Computed values

formula, system, functional, remark, result
reaction O2* → 2 O* on Si-terminated Mo3Si(110) precovered with 17.0 O per nm², supercell area of 1.35 nm², harmonic transition-state theory on optB88-vdW//rev-vdW-DF2, the same calculation in rev-vdW-DF2 missed its lab check on clean surfaces' barriers; the layer has a lower arrangement that the search missed; the surface itself rearranges; counts from the reactant's rearranged layer; the search may have missed a lower arrangement of the layer; may include a further rebuilding of the surface; any barrier to entering the layer is left out, "log10 γ (reaction probability per gas-phase collision with the surface, no blocking by the layer, 300 °C) 0.0"
a bilayer of HfSSe (Se-Hf-S from the bottom) on ZrS2 in AbC BcA stacking, "sites lettered from the bottom, anions in capitals, strained to a common lattice", rev-vdW-DF2, not checked against measurements, valence band edge referenced to the upper vacuum level -5.880 eV; CBM vs. vacuum (top surface) -5.448 eV